Simulation summary

Within rev-vdW-DF2, O3 adsorbed on the Rh(100) surface (remark: a stray imaginary mode, so a lower structure may lie near; some starts fell apart, so it may be short-lived) is found to have a d_min(O–Rh), adsorbate O to surface Rh of 2.01 Å and an O–O bond length in the adsorbate of 1.48 Å.